DFT results

Calculations on MoPt2Si3 (Pmc21) (+3% uniaxial strain along [100], other dimensions held) with PET-OMat-S (machine-learned potential) yield a total energy per atom referenced to zero strain of 11.39 meV per atom and an applied uniaxial stress (σ > 0 for tension) of 7.974 GPa. With MACE-MPA-0 (machine-learned potential), we obtain for SrAuMnAs2 (I-4m2) (+5.4% shear strain between [001] and [100]) a total energy per atom referenced to zero strain of 2.364 meV per atom and a shear stress component of 0.648 GPa. Calculations on rutile SnO2 (P42/mnm) (+2.4% shear strain between [001] and [100]) with LDA yield a total energy per atom referenced to zero strain of 2.003 meV per atom and a shear stress component of 2.252 GPa. With GGA-PBE, we obtain for a free-standing 2D crystal of MoSSe (+0.75% uniaxial strain in its plane, at right angles to a shortest lattice vector) a total energy per atom referenced to zero strain of 0.564 meV per atom and a uniaxial stress (tension positive) of 0.836 N/m. With rev-vdW-DF2, we obtain for WMo3Te8 (Imm2) (-2.25% uniaxial strain along [100]) a total energy per atom referenced to zero strain of 5.224 meV per atom and an applied uniaxial stress (σ > 0 for tension) of -3.012 GPa. With RPBE, we obtain for zinc-blende copper monochloride (+2% uniaxial strain along [001]) a total energy per atom referenced to zero strain of 0.404 meV per atom and an applied uniaxial stress (σ > 0 for tension) of 0.348 GPa. With PET-OMAD-S (machine-learned potential), we obtain for In2Al3N5 (R-3m) (+2.4% biaxial strain in the (0001) plane) a total energy per atom referenced to zero strain of 19.18 meV per atom and an average in-plane normal stress (+ tensile, − compressive) of 12.19 GPa. With MACE-MPA-0+D3(BJ) (machine-learned potential), we obtain for antimony sulphoiodide (Pnma) (+2% biaxial strain in the (001) plane) a total energy per atom referenced to zero strain of 3.158 meV per atom and an average in-plane normal stress (+ tensile, − compressive) of 0.828 GPa. With EAM (force field), we obtain for W7Mo (C2/m) (+1.2% biaxial strain in the (001) plane) a total energy per atom referenced to zero strain of 7.633 meV per atom and an average in-plane normal stress (+ tensile, − compressive) of 6.342 GPa. Calculations on Hf3GeO8 (P-43m) (+1% biaxial strain in the (111) plane) with SevenNet-l3i5 (machine-learned potential) yield a total energy per atom referenced to zero strain of 2.071 meV per atom and an average in-plane normal stress (+ tensile, − compressive) of 2.999 GPa. Calculations on Ag2BrI (C2/m) (+3.6% shear strain between [010] and [100]) with GGA-PBE yield a total energy per atom referenced to zero strain of 1.021 meV per atom and a shear stress component of 0.330 GPa. With GGA-PBEsol, we obtain for ε-Bi2O3 (Pccn) (+1% biaxial strain in the (100) plane) a total energy per atom referenced to zero strain of 0.805 meV per atom and an average in-plane normal stress (+ tensile, − compressive) of 0.890 GPa. With MACE-MPA-0 (machine-learned potential), we obtain for TiMoN2 (P63/mmc) (-2% biaxial strain in the (0001) plane) a total energy per atom referenced to zero strain of 19.44 meV per atom and an average in-plane normal stress (+ tensile, − compressive) of -16.32 GPa. With PBE+D3, we obtain for InGa5As3Sb3 (Cm) (+2.25% shear strain between [100] and [010]) a total energy per atom referenced to zero strain of 1.131 meV per atom and a shear stress component of 0.588 GPa. With LDA, we obtain for CsPbBr2Cl (P4/mmm) (-1% biaxial strain in the (110) plane) a total energy per atom referenced to zero strain of 0.959 meV per atom and an average in-plane normal stress (+ tensile, − compressive) of -0.422 GPa. With GGA-PBEsol, we obtain for hawleyite (cadmium monosulfide) (+3% uniaxial strain along [001]) a total energy per atom referenced to zero strain of 1.860 meV per atom and an applied uniaxial stress (σ > 0 for tension) of 0.909 GPa. Calculations on InGaN2 (P3m1) (+2% biaxial strain in the (0001) plane, other dimensions held) with PET-OMat-S (machine-learned potential) yield a total energy per atom referenced to zero strain of 10.77 meV per atom and an average in-plane normal stress (+ tensile, − compressive) of 5.841 GPa. With MACE-MPA-0 (machine-learned potential), we obtain for TaMoPt4Si6 (Pm) (-1.6% uniaxial strain along [001]) a total energy per atom referenced to zero strain of 2.834 meV per atom and an applied uniaxial stress (σ > 0 for tension) of -3.735 GPa. With GGA-PBE, we obtain for TaNb3N4 (Pmm2) (-3% uniaxial strain along [010]) a total energy per atom referenced to zero strain of 21.37 meV per atom and an applied uniaxial stress (σ > 0 for tension) of -21.08 GPa. With MACE-MPA-0 (machine-learned potential), we obtain for ZrW2TiSi4 (Pm) (+1.5% biaxial strain in the (001) plane) (remark: doubtful: it relaxed to a cell whose proportions differ from the given one's by over 8%) a total energy per atom referenced to zero strain of 4.024 meV per atom and an average in-plane normal stress (+ tensile, − compressive) of 2.928 GPa. With MACE-MPA-0 (machine-learned potential), we obtain for MoFeNi2 (Pmmm) (+3% biaxial strain in the (001) plane) a total energy per atom referenced to zero strain of 24.45 meV per atom and an average in-plane normal stress (+ tensile, − compressive) of 10.37 GPa. With PET-OMAD-S (machine-learned potential), we obtain for Ti8Si5Ge3 (P2/m) (+1% uniaxial strain along [001]) (remark: doubtful) a total energy per atom referenced to zero strain of 0.842 meV per atom and an applied uniaxial stress (σ > 0 for tension) of 1.838 GPa. Calculations on Bi5Sb3Se12 (Pm) (+5.4% shear strain between [100] and [010]) with r²SCAN+D3(BJ) yield a total energy per atom referenced to zero strain of 6.519 meV per atom and a shear stress component of 1.353 GPa. With GGA-PBEsol, we obtain for Ga3AlSb2As2 (Pmm2) (+1% biaxial strain in the (100) plane) a total energy per atom referenced to zero strain of 1.904 meV per atom and an average in-plane normal stress (+ tensile, − compressive) of 1.241 GPa. Calculations on half-Heusler TiPtGe (F-43m) (+0.8% uniaxial strain along [001]) with GGA-PBE yield a total energy per atom referenced to zero strain of 0.357 meV per atom and an applied uniaxial stress (σ > 0 for tension) of 0.836 GPa. With LDA, we obtain for Sc3InN4 (C2/m) (-1% biaxial strain in the (001) plane) a total energy per atom referenced to zero strain of 3.246 meV per atom and an average in-plane normal stress (+ tensile, − compressive) of -4.682 GPa. With PET-OMAD-S+D3(BJ) (machine-learned potential), we obtain for ZrPtS4 (P2/m) (+1.5% biaxial strain in the (100) plane, other dimensions held) a total energy per atom referenced to zero strain of 4.323 meV per atom and an average in-plane normal stress (+ tensile, − compressive) of 2.373 GPa. With GGA-PBEsol, we obtain for a sheet of Sb2SeTe2 (+2.4% biaxial strain in its plane) a total energy per atom referenced to zero strain of 8.352 meV per atom and a mean in-plane stress (σ_xx + σ_yy)/2 (negative in compression) of 1.821 N/m. With GGA-PBE, we obtain for marcasite-type iron diselenide (-1.2% uniaxial strain along [010]) (remark: doubtful) a total energy per atom referenced to zero strain of 2.169 meV per atom and an applied uniaxial stress (σ > 0 for tension) of -3.586 GPa. Calculations on Mn2AuZn (P4/mmm) (+1% uniaxial strain along [110]) with SevenNet-l3i5 (machine-learned potential) (remark: doubtful: it relaxed to a cell whose proportions differ from the given one's by over 8%) yield a total energy per atom referenced to zero strain of 0.475 meV per atom and an applied uniaxial stress (σ > 0 for tension) of 0.984 GPa. Calculations on Co2Cu (P-3m1) (-1% biaxial strain in the (0001) plane) with GGA-PBEsol (remark: doubtful) yield a total energy per atom referenced to zero strain of 3.274 meV per atom. With EAM (force field), we obtain for L12 PdAu3 (Pm-3m) (+3% uniaxial strain along [001]) a total energy per atom referenced to zero strain of 2.479 meV per atom and an applied uniaxial stress (σ > 0 for tension) of 1.660 GPa.